Simulation summary

Formula & Symmetry & Case & Functional & Remark & Result & observed \\
\hline
Zr₂Ru₃Si & No. 166 & - & HSE & - & DOS within ~0.2 eV of E_F 0.748 states/eV per atom & - \\
Au₄Zn₂Al & No. 139 & - & optB86b-vdW & - & DOS within ~0.2 eV of E_F 0.293 states/eV per atom & - \\
NbAgCo₃Ni & No. 160 & +0.75% equibiaxial strain in (0001) & vdW-DF-cx & - & DOS within ~0.2 eV of E_F 1.098 states/eV per atom; spin polarisation near the Fermi level -47.14 %; highest spin magnetic moment among all atomic sites 1.003 μB & - \\
Ti₃N & No. 167 & - & vdW-DF2 & - & DOS within ~0.2 eV of E_F 0.917 states/eV per atom & - \\
Hf2Sn & Cmmm & +1% biaxial strain in the (100) plane & LDA & - & DOS within ~0.2 eV of E_F 0.653 states/eV per atom; strain energy 1.936 meV per atom; mean in-plane stress (negative in compression) 1.357 GPa & - \\
CaPd2PSb & I4mm & - & LDA & - & DOS within ~0.2 eV of E_F 0.383 states/eV per atom & - \\
WRu2Zn & Fm-3m & - & HSE & - & DOS within ~0.2 eV of E_F 0.065 states/eV per atom & - \\
SrMgZrPt₂ & No. 119 & - & BEEF-vdW & - & DOS within ~0.2 eV of E_F 0.758 states/eV per atom & - \\
Ca₃ZnAl₃Ge₂ & No. 189 & - & r2SCAN+SOC & - & DOS within ~0.2 eV of E_F 0.307 states/eV per atom & - \\
MoV₂S₆ & No. 148 & - & rVV10 & - & DOS within ~0.2 eV of E_F 0.637 states/eV per atom & - \\
In₂CuAg & No. 6 & - & r²SCAN & - & DOS within ~0.2 eV of E_F 0.332 states/eV per atom & - \\
RhCd & No. 198 & using the RhSn cell parameters & r²SCAN & - & DOS within ~0.2 eV of E_F 0.922 states/eV per atom & - \\
PdIn₂ & No. 166 & - & OFR2 & - & DOS within ~0.2 eV of E_F 0.386 states/eV per atom; average band velocity magnitude at E_F 8.848 10⁵ m/s & - \\
Ta2AuMg & P4/mmm & - & OFR2 & - & DOS within ~0.2 eV of E_F 0.735 states/eV per atom; average band velocity magnitude at E_F 4.548 10⁵ m/s & - \\
SrAu₂PdGe & No. 44 & - & r2SCAN+SOC & - & DOS within ~0.2 eV of E_F 0.448 states/eV per atom & - \\
MnPd & No. 65 & - & LDA & not the ground state & DOS within ~0.2 eV of E_F 0.582 states/eV per atom; spin polarisation near the Fermi level -25.96 %; highest spin magnetic moment among all atomic sites 3.639 μB & MnPd (CuAuI type, P4/mmm): ordered moment 4.4 μB (for Mn, 298 K, neutron diffraction) \\
Hf₂Nb₂N₃ & No. 44 & - & r2SCAN+SOC & - & DOS within ~0.2 eV of E_F 0.386 states/eV per atom & - \\
SrPdRhGe₂ & No. 119 & using the CaPdRhGe₂ cell parameters & MS-B86bl & - & DOS within ~0.2 eV of E_F 0.613 states/eV per atom & - \\
Cu₂GeTe₃ & No. 44 & biaxially strained by +2% in the (010) plane, cell otherwise fixed & LDA & - & DOS within ~0.2 eV of E_F 0.215 states/eV per atom & - \\
ZrZnGa₂ & No. 123 & 1.5 GPa & MS-PBEl & - & DOS within ~0.2 eV of E_F 0.238 states/eV per atom; average band velocity magnitude at E_F 9.286 10⁵ m/s & - \\
MnFeZn₄ & No. 123 & - & LDA & - & DOS within ~0.2 eV of E_F 0.568 states/eV per atom; spin polarisation near the Fermi level -23.86 %; highest spin magnetic moment among all atomic sites 2.770 μB & - \\
TiCo₂In & No. 225 & - & WC & - & DOS within ~0.2 eV of E_F 0.431 states/eV per atom; average band velocity magnitude at E_F 3.635 10⁵ m/s; spin polarisation near the Fermi level 69.81 %; highest spin magnetic moment among all atomic sites 0.713 μB & - \\
TiNbMoAl & No. 99 & - & vdW-DF3-opt1 & - & DOS within ~0.2 eV of E_F 0.472 states/eV per atom; average band velocity magnitude at E_F 3.123 10⁵ m/s & - \\
HfTe₂ & No. 186 & -1% equibiaxial strain in (0001) & r2SCAN+rVV10 & - & DOS within ~0.2 eV of E_F 0.231 states/eV per atom; strain energy 1.790 meV per atom; mean in-plane stress (negative in compression) -0.969 GPa & - \\
ZnAg5 & P4/mmm & - & r²SCAN & - & DOS within ~0.2 eV of E_F 0.263 states/eV per atom; Drude plasma energy ħω_p averaged over directions 8.580 eV; Drude ħω_p (ab-plane component) 8.529 eV; Drude plasma energy ħω_p along the c axis 8.683 eV; direction-averaged resistivity scaling figure of merit (ρ_0λ) 9.156 10⁻¹⁶ Ω m²; in-plane ρλ product 8.954 10⁻¹⁶ Ω m² & - \\
Ru2Pt3 & R-3m & +2.4% biaxial strain in the (0001) plane & r2SCAN+SOC & - & DOS within ~0.2 eV of E_F 1.109 states/eV per atom; strain energy 28.28 meV per atom; mean in-plane stress (negative in compression) 12.05 GPa & - \\
AuZn₅ & No. 189 & 7.5 GPa & HSE & - & DOS within ~0.2 eV of E_F 0.134 states/eV per atom & - \\
Ti₃Mn₂Fe & No. 123 & +3% equibiaxial strain in (001) & r²SCAN & doubtful & DOS within ~0.2 eV of E_F 1.069 states/eV per atom; spin polarisation near the Fermi level -39.41 %; highest spin magnetic moment among all atomic sites 2.782 μB; strain energy 13.11 meV per atom; mean in-plane stress (negative in compression) 3.066 GPa & - \\
CaAgZn₂Al & No. 44 & using the SrAgZn₂Al cell parameters & r²SCAN & - & DOS within ~0.2 eV of E_F 0.475 states/eV per atom; Drude plasma energy ħω_p averaged over directions 6.146 eV; direction-averaged resistivity scaling figure of merit (ρ_0λ) 11.37 10⁻¹⁶ Ω m² & - \\
MgY₂Ag & No. 123 & - & LDA+SOC & - & DOS within ~0.2 eV of E_F 1.109 states/eV per atom; average band velocity magnitude at E_F 2.550 10⁵ m/s & - \\
CuGaGe & P4/nmm & - & r²SCAN & - & DOS within ~0.2 eV of E_F 0.369 states/eV per atom; Drude plasma energy ħω_p averaged over directions 7.471 eV; Drude ħω_p (ab-plane component) 7.569 eV; Drude plasma energy ħω_p along the c axis 7.269 eV; direction-averaged resistivity scaling figure of merit (ρ_0λ) 9.525 10⁻¹⁶ Ω m²; in-plane ρλ product 9.313 10⁻¹⁶ Ω m² & - \\
LaYC4 & Cmmm & - & GGA-PBEsol & - & DOS within ~0.2 eV of E_F 0.297 states/eV per atom & - \\